DFT results

According to r2SCAN, Zr3In2Al in P4/mmm has a resistivity from phonons at 300 K (in the basal plane) of 14.36 μΩ cm, a resistivity from phonons at 300 K (along c) of 54.57 μΩ cm, an electron-phonon coupling constant λ of 0.342 and an electrons' mean free path at 300 K of 7.418 nm.
At the HSE06 level, MgRh2In in P4/mmm shows a volume of 15.5 Å³ per atom.
At the PET-OMat-S (machine-learned potential) level, Sr₄AsP₁₁ in P1 (remark: without LO-TO splitting) shows a highest zone-center phonon frequency of 446 cm⁻¹.
At the r2SCAN level, Na₃EuBi₂S₆ in C2/m shows a formation energy of -1.21 eV per atom.
At the PET-OMAD-S (machine-learned potential) level, Cs₃Ag₃P₂ in R3̄m shows a formation energy of -0.32 eV per atom.
According to PBEsol+DMFT, PdGaTe₄ in P1̄ has a largest lasting moment of a d shell in the paramagnet of 0.028 μB, a largest instantaneous moment of a d shell of 0.802 μB and a mass enhancement of the quasiparticles of 1.008.
At the PBEsol level, MgCd3SeTe3 in Pm shows a hole mass (harmonic mean over directions) of 0.197 m_e, a shear modulus (Hill average) of 13.74 GPa, a Young's modulus (Hill average) of 37.16 GPa, a Poisson's ratio (Hill average) of 0.352 and a longitudinal speed of sound in a polycrystal of 3.371 km/s.
According to HSE06, TaCo₂Sb₂ in P3̄m1 has a formation energy of 0.11 eV per atom.
At the r2SCAN level, Ni₂Ta₄S₁₁O in Cm shows a mean distance from O to its 3 nearest neighbours of 2.281 Å and a mean distance from S to its 3 nearest neighbours of 2.403 Å.
At the PBEsol level, La4NiPt3Si4 in C2 shows a calculated band gap of 0.00 eV.
According to r2SCAN, Ge₃SnO₆ in R3̄ (remark: doubtful) has a lowest optical phonon at the zone centre (negative if imaginary) of 28.53 cm⁻¹.
At the N12 level, ZrNbZn in I4mm (remark: doubtful) shows a density of states within about 0.2 eV of the Fermi level of 0.977 states/eV per atom and a mean Fermi velocity of 2.884 10⁵ m/s.
According to r2SCAN, LaHf₂Hg₃In₆ in C2/m has a formation energy of -0.25 eV per atom.
According to LDA, RbTlIn₂Cl₄ in P2/m (+2.4% biaxial strain in the (010) plane) has a calculated smallest direct gap of 1.634 eV.
At the r2SCAN level, K₂Sr₂AsP in P4̄m2 (on the lattice of K2Ba2AsP) shows a static dielectric constant of 10.4.
According to HISS, ZnGa₂O₄ in Imma has a calculated band gap of 4.62 eV.